First-principles data

| crystal | system | method | remark | result |
|---|---|---|---|---|
| Nb on Pt's site in free-standing monolayer 1T-PtS2 | - | HSE06 | such sites, shapes and spins missed their lab check | μ_spin, net, at charge -1 2 μ_B; d_min(Nb–S) in charge state -1 2.33 Å; Bader charge on Nb (q = -1) 1.88 e |
| V_N + 2H defect close to the interface of Si3N4 on the polar faces of GaN | in the GaN, 6.0 Å away from interface 2 with Si3N4, nitrogen face (000-1) | HSE06 | one site in one model | spin-only total magnetic moment of the supercell, charge state +1 0.00 μ_B |
| interstitial C near the interface of nitrided SiO2 on the polar faces of 4H-SiC | 5.6 Å into the amorphous SiO2 from interface 1, the Si face, (0001), of 4H-SiC against nitrided SiO2, bonded to 1 O + 1 Si at charge +2, bonded to 1 O + 2 Si at charge -1 | HSE06 | one site in one model | spin-only total magnetic moment of the supercell, charge state +1 1 μ_B; C–O bond length, the shortest bond of the C atom, in charge state +1 1.169 Å; q_IAO(C), charge state +1 -0.02 e; highest Hirshfeld atomic spin density, on O, q = +1 0.42 μ_B |
| interstitial-type O defect near the boundary of non-crystalline ZrO2 on non-crystalline Al2O3 | 5.3 Å from interface 1 on the a-ZrO2 side, q = +2: 1 O + 2 Zr neighbours, q = -2: 3 Zr neighbours | HSE06 | one site in one model | spin-only total magnetic moment of the supercell, charge state 0 0.00 μ_B; shortest interatomic distance from the O atom to a bonded neighbor, O, charge state 0 1.402 Å; q_IAO(O), charge state 0 -0.40 e |
| O dangling bond (backed by three Hf) with added H near the interface of amorphous HfO2 on monolayer MoS2 | z = 1.5 Å into amorphous HfO2, with z = 0 at interface 2 | HSE06+D3(BJ) | one site in one model | spin-only total magnetic moment of the supercell, charge state 0 0.00 μ_B |
| near-interfacial Si DB (three back bonds to C) with added Cl in a stack of Al2O3 on (0001)-face 4H-SiC | depth 0.9 Å in the 4H-SiC, Al2O3 on Si-face (0001), interface 1 | HSE06 | one site in one model; the passivant also bonds to other atoms | spin-only total magnetic moment of the supercell, charge state 0 0.00 μ_B; Cl–Si bond length, the shortest bond of the Cl atom, in charge state 0 2.082 Å; q_IAO(Cl), charge state 0 -0.14 e |
| gallium on the arsenic site near the HfO2/GaAs(110) interface | GaAs side of interface 1 (upper (110) face, against HfO2), 5.2 Å deep, coordinated by 4 Ga | HSE06 | one site in one model | spin-only total magnetic moment of the supercell, charge state -2 0.00 μ_B; shortest interatomic distance from the Ga atom to a bonded neighbor, Ga, charge state -2 2.374 Å; q_IAO(Ga), charge state -2 -0.39 e |
| a Ge vacancy near the interface of pseudomorphic Ge on Si(001) | 0.7 Å into the Ge from interface 1, at a site bonded to 2 Ge + 2 Si | HSE06 | one site in one model | spin-only total magnetic moment of the supercell, charge state 0 0.00 μ_B; smallest Ge-Ge interatomic distance across the vacant site (charge state 0) 2.82 Å |
| near-interfacial O vacancy in the Al2O3/InP(001) heterostructure (In-terminated substrate) | 4.6 Å into the amorphous Al2O3 from interface 1, the upper cation-terminated (001) face of InP against Al2O3, at a site bonded to 3 Al | HSE06 | one site in one model | spin-only total magnetic moment of the supercell, charge state 0 0.00 μ_B; smallest Al-Al interatomic distance across the vacant site (charge state 0) 3.03 Å |
| In on As's site near the interface of HfO2 on In-terminated InAs(001) | 5.0 Å into the InAs from interface 2, the lower cation-terminated (001) face of InAs against HfO2, at a site bonded to 4 In | HSE06 | one site in one model | spin-only total magnetic moment of the supercell, charge state +2 0.00 μ_B; shortest interatomic distance from the In atom to a bonded neighbor, In, charge state +2 2.756 Å; q_IAO(In), charge state +2 0.16 e |
| In on Hf's site near the interface of amorphous HfO2 on amorphous In3GaZn2O8 | 1.2 Å into the amorphous HfO2 from interface 2, at a site bonded to 6 O | HSE06 | one site in one model | spin-only total magnetic moment of the supercell, charge state -1 0.00 μ_B; In–O bond length, the shortest bond of the In atom, in charge state -1 2.104 Å; q_IAO(In), charge state -1 1.14 e |
| one F atom on an unsupported h-BN monolayer with a 21.8° misorientation tilt boundary of five- and seven-membered rings bearing B–B bonds | where it lands from below, the relaxed defect's two sides differing and one being called the upper | rev-vdW-DF2 on r²SCAN+rVV10 geometries | - | total magnetization 1 μ_B |
| O vacancy with added H near the interface of SiO2 on the polar faces of GaN | GaN(0001)/a-SiO2, Ga face, interface 1, distance 5.8 Å into a-SiO2 | HSE06 | one site in one model; the passivant doesn't stay bonded at the defect; the defect moves or rebonds away from this site | spin-only total magnetic moment of the supercell, charge state +3 0.00 μ_B; H–O bond length, the shortest bond of the H atom, in charge state +3 0.969 Å; q_IAO(H), charge state +3 0.46 e |
| Zr_Se point defect in suspended monolayer 2H-WSe2 | - | HSE06 | such sites, shapes and spins missed their lab check | μ_spin, net, at charge +1 1 μ_B; d_min(Zr–W) in charge state +1 2.69 Å; Bader charge on Zr (q = +1) 1.34 e; μ_spin, net, at charge 0 0.0 μ_B; d_min(Zr–W) in charge state 0 2.73 Å; Bader charge on Zr (q = 0) 1.27 e |
| N on Si's site with added H near the interface of nitrided SiO2 on Si(001) | 7.6 Å into the Si from interface 1 | HSE06 | one site in one model | spin-only total magnetic moment of the supercell, charge state +1 1 μ_B; highest Hirshfeld atomic spin density, on Si, q = +1 0.42 μ_B |
| interstitial O near the orthorhombic Hf0.5Zr0.5O2(100)/amorphous SiO2 interface | on the amorphous SiO2 side of interface 2 at 0.8 Å, 1 O + 1 Si neighbours in the +2 state and 1 Hf + 2 Si in the -2 state | HSE06 | one site in one model | spin-only total magnetic moment of the supercell, charge state -2 0.00 μ_B; O–Si bond length, the shortest bond of the O atom, in charge state -2 1.644 Å; q_IAO(O), charge state -2 -0.87 e |
| N on O's site near the interface of amorphous SiO2 on amorphous InGaZnO4 | 3.0 Å into the amorphous InGaZnO4 from interface 1, at a site bonded to 1 Ga + 1 In + 2 Zn | HSE06 | one site in one model; its depth differs with its charge | spin-only total magnetic moment of the supercell, charge state +1 0.00 μ_B; N–O bond length, the shortest bond of the N atom, in charge state +1 1.471 Å; q_IAO(N), charge state +1 -0.86 e |
| O vacancy with 2 N in place of 2 O beside it near the interface of amorphous Al2O3 on amorphous InGa3Zn2O8 | z = 0.3 Å into amorphous InGa3Zn2O8, with z = 0 at interface 1 | HSE06 | one site in one model; involves a charge at which two N have bonded as N2 or its anion; the defect moves or rebonds away from this site | spin-only total magnetic moment of the supercell, charge state +6 0.00 μ_B |
| N_3≡Mg configuration, Mg substituting for the dangling-bond Ga, near the interface of Si3N4 on the polar Al0.25Ga0.75N faces | interface 1: metal-face Al0.25Ga0.75N(0001)/Si3N4, 0.6 Å into Al0.25Ga0.75N | HSE06 | one site in one model | spin-only total magnetic moment of the supercell, charge state -1 1 μ_B; Mg–N bond length, the shortest bond of the Mg atom, in charge state -1 2.045 Å; q_IAO(Mg), charge state -1 1.58 e; highest Hirshfeld atomic spin density, on Si, q = -1 0.39 μ_B |
| Mg on S's site in free-standing monolayer 2H-MoS2 | - | HSE06 | such sites, shapes and spins missed their lab check | μ_spin, net, at charge 0 2 μ_B; d_min(Mg–Mo) in charge state 0 2.80 Å; Bader charge on Mg (q = 0) 1.51 e; μ_spin, net, at charge -1 1 μ_B; d_min(Mg–Mo) in charge state -1 2.70 Å; Bader charge on Mg (q = -1) 1.50 e |
| V_O + H near the interface of a-La2O3 on a-SiO2 | z = 0.3 Å into amorphous SiO2, with z = 0 at interface 1 | HSE06 | one site in one model | spin-only total magnetic moment of the supercell, charge state +1 0.00 μ_B; H–Si bond length, the shortest bond of the H atom, in charge state +1 1.502 Å; q_IAO(H), charge state +1 -0.25 e |
| O vacancy in the vicinity of the a-HfO2/a-La2O3 interface | distance to interface 1 = 3.5 Å, in a-La2O3, La coordination number 4 | HSE06 | one site in one model | spin-only total magnetic moment of the supercell, charge state -1 1 μ_B; smallest La-La interatomic distance across the vacant site (charge state -1) 3.73 Å; highest Hirshfeld atomic spin density, on La, q = -1 0.26 μ_B |
| interstitial H near the interface of amorphous Al2O3 on SnO(001) | on the a-Al2O3 side, 4.9 Å from interface 2, bonds: 1 O at charge +1, 2 Al at charge -1 | HSE06+D3(BJ) | one site in one model | spin-only total magnetic moment of the supercell, charge state +1 0.00 μ_B; H–O bond length, the shortest bond of the H atom, in charge state +1 0.978 Å; q_IAO(H), charge state +1 0.40 e |
| free-standing monolayer h-BN with a triangular 16-atom hole (ten B and six N) whose 12 rim atoms are replaced by O | 112-atom sheet supercell | r²SCAN+rVV10 | - | total magnetization 0.00 μ_B; radius of the widest straight channel through the sheet (to the nuclei) 3.88 Å; out-of-plane buckling 0.17 Å; largest displacement of an atom as the defect relaxes 0.14 Å |
| near-interfacial oxygen vacancy in the Al2SiO5/GaN(0001) system | 2.5 Å into amorphous Al2SiO5 from interface 2 (N face, (000-1), of GaN against Al2SiO5), site bonded to 1 Al + 1 Si | HSE06 | one site in one model | spin-only total magnetic moment of the supercell, charge state +2 0.00 μ_B; shortest Si-Al distance across the vacancy in charge state +2 3.37 Å |
| N vacancy near the interface of SiO2 on Si3N4 (model 2) | distance to interface 2 = 0.4 Å, in a-SiO2, Si coordination number 3 | HSE06 | one site in one model; the defect moves or rebonds away from this site | spin-only total magnetic moment of the supercell, charge state -1 0.00 μ_B; smallest Si-Si interatomic distance across the vacant site (charge state -1) 2.32 Å |
| Al substituting for Ga near the a-HfO2/a-InGa3Zn2O8 interface | distance to interface 2 = 0.6 Å, in a-InGa3Zn2O8, O coordination number 4 | HSE06 | one site in one model | spin-only total magnetic moment of the supercell, charge state 0 0.00 μ_B; Al–O bond length, the shortest bond of the Al atom, in charge state 0 1.752 Å; q_IAO(Al), charge state 0 1.26 e |
| Al on Si's site near the interface of SiO2 on the polar faces of Al0.25Ga0.75N | 2.4 Å into the amorphous SiO2 from interface 1, the metal face, (0001), of Al0.25Ga0.75N against SiO2, at a site bonded to 4 O | HSE06 | one site in one model | spin-only total magnetic moment of the supercell, charge state 0 1 μ_B; Al–O bond length, the shortest bond of the Al atom, in charge state 0 1.697 Å; q_IAO(Al), charge state 0 1.40 e; highest Hirshfeld atomic spin density, on O, q = 0 0.49 μ_B |
| Ga dangling bond (backed by two As and one O) with Ge in place of the Ga near the interface of Al2O3 on Ga-terminated GaAs(001) | 0.7 Å below interface 1 on the GaAs side, top Al2O3/cation-terminated GaAs(001) interface | HSE06 | one site in one model | spin-only total magnetic moment of the supercell, charge state +2 0.00 μ_B; Ge–O bond length, the shortest bond of the Ge atom, in charge state +2 1.774 Å; q_IAO(Ge), charge state +2 0.79 e |
| N on O's site with added H near the interface of amorphous Al2O3 on β-Ga2O3(-201) | 3.3 Å into the β-Ga2O3 from interface 1 | HSE06 | one site in one model; the passivant doesn't stay bonded at the defect; its depth differs with its charge | spin-only total magnetic moment of the supercell, charge state +4 2 μ_B; highest Hirshfeld atomic spin density, on N, q = +4 1.18 μ_B |
| Si on Al's site near the interface of amorphous Al2O3 on amorphous SiO2 | 4.9 Å into the amorphous Al2O3 from interface 2, at a site bonded to 5 O | HSE06 | one site in one model | spin-only total magnetic moment of the supercell, charge state +2 1 μ_B; Si–O bond length, the shortest bond of the Si atom, in charge state +2 1.665 Å; q_IAO(Si), charge state +2 1.75 e; highest Hirshfeld atomic spin density, on O, q = +2 0.47 μ_B |
| Ga adatom defect in free-standing monolayer WS2 (2H phase) | - | HSE06 | such sites, shapes and spins missed their lab check | μ_spin, net, at charge +1 0.0 μ_B; d_min(Ga–S) in charge state +1 2.77 Å; perpendicular height of the Ga atom above the sheet's outermost atomic plane for q = +1 2.06 Å; Bader charge on Ga (q = +1) 0.75 e; μ_spin, net, at charge -1 0.0 μ_B; d_min(Ga–S) in charge state -1 2.60 Å |